Computed values

Task: estimate the r2SCAN ΔSCF on r2SCAN+rVV10 geometries result for a surface Mg atom (bonded to 5 O, and to N of the adsorbate; 0.1 Å above the adsorbate-free surface's top heavy atom; one of 3 alike) beside intact adsorbed Zr(NEtMe)4 on pristine MgO(100) (coverage 0.71 per nm²) (remark: its lab check passed, but had no case like this; its calibration, in a metal, may not carry over).
Answer: Mg 2p3/2 binding energy (referenced to the vacuum level of the adsorbate-free surface, calibrated to one measured line) 53.58 eV